Simulation summary

Formula & Space group & Functional & Mean sound velocity (Debye average) [km s⁻¹] & Highest acoustic velocity v$_{max}$ over all propagation directions [km s⁻¹] & Minimum acoustic velocity v$_{min}$ over all propagation directions [km s⁻¹] & Polycrystalline acoustic impedance [MRayl] & Cahill minimum thermal conductivity κ$_{min}$ at room temperature [W m-1 K-1] \\
\hline
CuBe3AlO5 & R3m & DFT (r2SCAN) & 6.07 & 11.51 & 4.47 & 39.3 & 1.79 \\
Be2Ge3O8 & Pmn21 & DFT (r2SCAN) & 5.50 & 10.08 & 3.50 & 45.8 & 1.67 \\
Ca2Mg(CO3)3 & Cc & DFT (r2SCAN) & 4.05 & 7.93 & 3.10 & 18.7 & 1.25 \\
Pt$_2$Pd$_2$Ni$_4$Zn$_3$CdO$_{16}$ & C2 & r2SCAN+U & 3.06 & 6.02 & 2.37 & 43.4 & 1.07 \\
AlGa$_2$N$_3$ & P3m1 & DFT (r2SCAN) & 5.20 & 9.09 & 3.61 & 43.3 & 1.46 \\
AcTaO4 & P21/c & DFT (r2SCAN) & 2.63 & 4.93 & 1.93 & 43.2 & 0.82 \\
SnRb$_4$O$_4$ & P2$_1$2$_1$2$_1$ & DFT (r2SCAN) & 1.88 & 3.45 & 1.47 & 13.7 & 0.44 \\
PtSiS & P2$_1$3 & DFT (r2SCAN) & 3.61 & 6.14 & 2.95 & 49.4 & 0.93 \\
Ir$_2$VLuSb$_2$ & I$\bar{4}$2d & DFT (r2SCAN) & 2.68 & 4.62 & 2.36 & 53.3 & 0.65 \\
MgSr$_3$BaRbSbTe$_4$ & P4/nmm & DFT (r2SCAN) & 2.11 & 4.00 & 1.59 & 14.7 & 0.34 \\
KMgAlAs2 & P2/m & DFT (r2SCAN) & 3.21 & 5.55 & 2.53 & 15.4 & 0.65 \\
Al$_6$Be$_6$C$_3$Se$_5$S$_4$ & P$\bar{4}$m2 & DFT (r2SCAN) & 4.91 & 8.06 & 3.58 & 25.4 & 1.17 \\
CuLiO$_2$ & P6$_3$/m & r2SCAN+U & 1.89 & 8.87 & 1.13 & 13.1 & 0.76 \\
BiNi$_2$Zr$_2$KSb$_2$ & P3m1 & DFT (r2SCAN) & 2.44 & 4.45 & 1.88 & 25.8 & 0.52 \\
Be$_2$MgS$_3$ & Cmc2$_1$ & r2SCAN+rVV10 & 4.80 & 8.02 & 4.03 & 18.0 & 1.13 \\
phosphoryl nitride & I4$_1$/a & DFT (r2SCAN) & 3.87 & 6.70 & 2.55 & 10.4 & 0.97 \\
rutile germanium(IV) oxide & - & DFT (r2SCAN) & 5.33 & 9.71 & 3.38 & 52.9 & 1.61 \\
zircon-type yttrium orthoarsenate & I4$_1$/amd & DFT (r2SCAN) & 3.86 & 8.25 & 2.03 & 32.5 & 1.14 \\
ZnGa2SnN4 & P-42m & DFT (r2SCAN) & 4.12 & 7.39 & 2.81 & 43.3 & 1.22 \\
W$_2$ZrN$_4$ & Cc & DFT (r2SCAN) & 3.86 & 7.23 & 2.28 & 69.4 & 1.22 \\
Co$_4$W$_2$Ti$_2$CaNaGeAs$_5$ & Pm & DFT (r2SCAN) & 3.14 & 5.56 & 2.54 & 36.7 & 0.81 \\
VOF & I4/m & r2SCAN+U & 3.23 & 8.10 & 1.46 & 22.2 & 1.02 \\
Pd$_3$Cu$_2$O$_5$ & Cccm & r2SCAN+U & 2.55 & 7.12 & 1.50 & 41.3 & 0.96 \\
DySi₃O & P3̄m1 & r2SCAN+rVV10 & 4.23 & 6.78 & 3.44 & 31.2 & 0.98 \\
WSeS & P-3m1 & r2SCAN+D4 & 1.57 & 5.19 & 0.88 & 27.4 & 0.52 \\
V$_3$HfMg$_9$O$_{14}$ & Pm & r2SCAN+U & 5.21 & 8.53 & 4.15 & 37.1 & 1.53 \\
Mo$_2$O$_{11}$P$_2$ & Fmm2 & DFT (r2SCAN) & 2.96 & 9.15 & 1.62 & 22.0 & 1.00 \\
Pd$_2$Be$_4$Se$_5$S & P$\bar{4}$m2 & DFT (r2SCAN) & 2.72 & 5.51 & 2.01 & 25.6 & 0.73 \\
3R-CuLaO$_2$ & - & r2SCAN+U & 2.45 & 6.12 & 1.43 & 27.7 & 0.71 \\
TiO2 & C2/m & DFT (r2SCAN) & 3.42 & 9.47 & 2.09 & 21.5 & 1.12 \\
SnCdRbCsTe$_4$ & Fdd2 & r2SCAN+rVV10 & 1.17 & 2.44 & 0.88 & 10.1 & 0.19 \\
antifluorite K2O & Fm-3m & DFT (r2SCAN) & 2.70 & 5.27 & 2.02 & 11.3 & 0.64 \\